formula  space group  method  remark  result
Ba2CoAgN  P4/mmm, #123  LDA  -  volume per atom 22.0 Å3/atom
Ag2HgSnS2Se2  Amm2, #38  B3PW91  doubtful: it includes the strain energy of another functional's geometry  energy relative to the ordered Fmm2 structure 1.248 meV per atom
VFe2Ge  I4/mmm  PBEsol+DMFT  -  highest long-lived on-site d-electron moment in the paramagnetic (PM) phase 0.566 μ_B; largest equal-time local magnetic moment of any d shell 1.756 μ_B; m*/m_band 1.879
EuNiCu2  R3m, #160  TASK  -  total magnetic moment per atom 1.79 μB per atom
Li5PO  P4/mmm  r²SCAN0  -  calculated direct gap Eg,dir 3.108 eV
C16H12N8Se2  P-1, #2  PET-MAD-S 1.6+D3(BJ) (machine-learned potential)  -  volume per atom 10.5 Å3/atom
Co2B  I4/mcm, #140  r2SCAN  -  E_form -0.21 eV per atom
TaCoPd6  P-6m2, #187  HSEsol  -  largest local magnetic moment (spin contribution) 2.411 μ_B